Crystal; Case; Method; Remark; ⟨ICOHP⟩ of N–Mo bonds for an added N atom bound to 5 Mo with at least one of them over 0.6 Å higher than itself [eV]; Mean ICOBI bond order of N–Mo bonds for an added N atom bound to 5 Mo with at least one of them over 0.6 Å higher than itself
initially bare Mo(211), after adsorbing 16.5 N per nm²; 0.97 nm² cell; r2SCAN+rVV10; "a rebuilt layer, which a real surface needn't reach; from a provisional projection; its electronic state is in doubt; r2SCAN+rVV10's magnetism here may be an artefact"; -3.90; 0.54